r2SCAN-D4//ωB97X-D3(BJ) predicts that gaseous Cr(C2H4)(CO)4 (name: tetracarbonyl(ethylene)chromium) (remark: not checked against measurements) has a vertical electron affinity of 1.42 eV, an adiabatic electron affinity of 1.83 eV and an anion vertical detachment energy of 2.43 eV.